Computed values

Cu5PdSn2 in I4/mmm by PBEsol => volume 14.2 Å³/atom
Pb4SSe2Te in P-4m2 by PET-OMat-S (machine-learned potential) => volume 41.5 Å³/atom
ScCu4Sn in No. 216 by r2SCAN => volume 14.6 Å³/atom
Pd5PtCu2 in No. 139 by EAM (force field) => volume 14.1 Å³/atom
Cu2Ge in No. 225 by r2SCAN => volume 14.8 Å³/atom
YHfTaO6 in P42nm by r2SCAN => volume 12.9 Å³/atom
Ga3N2Sb in Cm by PBEsol => volume 16.0 Å³/atom
Mn2CoAl in No. 216 by CHGNet 0.3.0 (machine-learned potential) => volume 11.8 Å³/atom
ordered CoSn0.25Si1.75 in No. 215 by LDA => volume 13.1 Å³/atom
SrMg2Sn2 in No. 139 by optB86b-vdW => volume 28.8 Å³/atom
Zn2Cd4SeTe5 in P3m1 by revPBE0 => volume 32.6 Å³/atom
GaAl2PAs2 in I-4m2 by GFN1-xTB (tight binding) => volume 22.2 Å³/atom